First-principles data

At the LC-ωPBE-D3(BJ)/SMD//B3LYP-D4 level, attack of F⁻ in water that cleaves the Si–N bond at the Si(NH₂)-NH corner of a Si₄(NH)₆ cage (a model of silicon nitride with the other corners H-capped) (with 3 extra explicit water molecules and 1 M etchant, via an associative route) (remark: this method missed its lab check; ωB97M-V's Si-N barriers are far below those from measured etch rates) shows a Gibbs energy barrier at 25 °C (largest rise from the reactants or any minimum reached first) of 57.1 kJ/mol and a log10 of the Eyring rate per bond in s⁻¹ (25 °C, 1 mol/L of etchant) of 2.8.

At the ωB97M-V/C-PCM//B3LYP-D4 level, neutral Y–O bond hydrolysis in Y(OH)F(H₂O)–OY(OH)₂(H₂O) (Y₂O₃ cluster model) in water (hydrolysis pathway, in pure water, 3 extra water molecules treated explicitly) (remark: this method missed its lab check; the metal has fewer neighbors than in many solids, so may react far more easily than its film; the metal may hold too few waters; ωB97M-V's barriers on metals are below measured ones; forms with a further bridge, which can be much lower, were left out) shows a Gibbs energy barrier at 25 °C (largest rise from the reactants or any minimum reached first) of 67.3 kJ/mol and a log10 of the Eyring rate per bond in s⁻¹ (25 °C, in pure water) of 1.0.

At the ωB97M-V/C-PCM//B3LYP-D4 level, Si-N bond breaking by OH⁻ (aqueous, SiO_xN_y cluster model Si(OSiH₃)(NH₂)₂-NHSiH₃) (3 additional explicit H₂O, etchant at 1 mol L⁻¹, alternative pathway (associative) rather than the lowest found) (remark: this method missed its lab check; ωB97M-V's Si-N barriers are far below those from measured etch rates) shows a Gibbs energy barrier at 25 °C (largest rise from the reactants or any minimum reached first) of 55.0 kJ/mol.

According to ωB97M-V/C-PCM//B3LYP-D4, the aqueous oxidation of the Si-H bond of SiH-H on an edge of a ten-atom cage cut from silicon and capped with H, as on a (100) face (a cluster model of silicon) by peracetic acid (3 further explicit waters, etchant at 1 mol/L, an alternative to the lowest path found, one-step oxidation) (remark: this method missed its lab check; probably too high, as this functional overestimates saddles with a long O-O bond) has a Gibbs energy barrier at 25 °C (largest rise from the reactants or any minimum reached first) of 157.7 kJ/mol.

According to r²SCAN-D4/SMD//B3LYP-D4, joint attack of aqueous HF and H₃O⁺ on cluster-modeled low-k organosilicate (SiF₃-CH₃) with Si-C bond rupture (with 3 extra water molecules treated explicitly, 1 mol L⁻¹ preassembled etchant, via an associative pathway) (remark: this method missed its lab check) has a Gibbs energy barrier at 25 °C (largest rise from the reactants or any minimum reached first) of 139.1 kJ/mol and a log10 of the Eyring rate per bond in s⁻¹ (25 °C, 1 mol/L of preassociated etchant) of -11.6.

According to r²SCAN-D4/SMD//B3LYP-D4, aqueous-phase scission of the silicon–germanium bond in Si(GeH₃)F₂-GeH₃ (a molecular model for SiGe) by the HF₂⁻ ion (3 additional explicit H₂O, etchant at 1 mol L⁻¹, alternative pathway (associative) rather than the lowest found) (remark: this method missed its lab check; ωB97M-V's barriers for Ge and SiGe are far above those from measured etch rates) has a Gibbs energy barrier at 25 °C (largest rise from the reactants or any minimum reached first) of 34.2 kJ/mol.

According to ωB97M-V/C-PCM//B3LYP-D4, the aqueous cleavage of the B-N bond of B(OH)2-NHB(NH2)2 (a cluster model of boron nitride) by HF2⁻ (with 3 extra explicit water molecules and 1 M etchant, via an associative route) (remark: this method missed its lab check) has a Gibbs energy barrier at 25 °C (largest rise from the reactants or any minimum reached first) of 74.3 kJ/mol and a log10 of the Eyring rate per bond in s⁻¹ (25 °C, 1 mol/L of etchant) of -0.2.

At the ωB97M-V/SMD//B3LYP-D4 level, the aqueous oxidation of the Si-H bond of Si(AsH2)(SiH3)(OH)-H (a cluster model of silicon with arsenic) by peracetic acid (alternative path (not the lowest found) via multi-step oxidation, 3 extra explicit waters, 1 M etchant) (remark: this method missed its lab check) shows a Gibbs energy barrier at 25 °C (largest rise from the reactants or any minimum reached first) of 117.6 kJ/mol.

At the r²SCAN-D4/SMD//B3LYP-D4 level, neutral Ge–Si bond hydrolysis in GeH₃–SiH₃ (SiGe cluster model) in water (3 additional explicit water molecules, pure water, direct pathway without an adduct) (remark: this method missed its lab check; ωB97M-V's barriers for Ge and SiGe are far above those from measured etch rates) shows a Gibbs energy barrier at 25 °C (largest rise from the reactants or any minimum reached first) of 195.5 kJ/mol and a log10 of the Eyring rate per bond in s⁻¹ (25 °C, in pure water) of -21.5.

At the PBE0-D3(BJ)/SMD//B3LYP-D4 level, the oxidation of the Ge–Si bond in the SiGe cluster model Ge(SiH₃)(OH)₂-SiH₃ by H₂O₂ in aqueous solution (alternative path (not the lowest found) via multi-step oxidation, 3 extra explicit waters, 1 M etchant) (remark: this method missed its lab check; ωB97M-V's barriers for Ge and SiGe are far above those from measured etch rates) shows a Gibbs energy barrier at 25 °C (largest rise from the reactants or any minimum reached first) of 84.3 kJ/mol.

At the r²SCAN-D4/SMD//B3LYP-D4 level, the aqueous cleavage of the Si-Si bond of SiH2(OH)-SiH2SiH3 (a cluster model of silicon) by HF (3 further explicit waters, etchant at 1 mol/L, an alternative to the lowest path found, associative path) (remark: this method missed its lab check) shows a Gibbs energy barrier at 25 °C (largest rise from the reactants or any minimum reached first) of 78.8 kJ/mol.

At the r²SCAN-D4/SMD//B3LYP-D4 level, NH₃-facilitated water attack on cluster-modeled GaN (Ga(OH)₂(H₂O)-NHGa(OH)₂(H₂O)) with Ga-N bond rupture in an aqueous medium (hydrolysis reaction, 3 additional explicit waters, etchant concentration 1 mol/L) (remark: this method missed its lab check; the metal has fewer neighbors than in many solids, so may react far more easily than its film; the metal may hold too few waters; ωB97M-V's barriers on metals are below measured ones; forms with a further bridge, which can be much lower, were left out) shows a Gibbs energy barrier at 25 °C (largest rise from the reactants or any minimum reached first) of 58.8 kJ/mol and a log10 of the Eyring rate per bond in s⁻¹ (25 °C, 1 mol/L of etchant) of 2.5.